[vdW-DF-C09] ReSSe in P3m1: average DOS within approximately ±0.4 eV of the Fermi level = 0.711 states/eV per atom